crystal, space group, theory, transverse speed of sound in a polycrystal [km/s], elastic Debye temperature [K]
Ga2S2Se2Zn, "P1, triclinic", GGA-PBEsol, 2.460, 289.5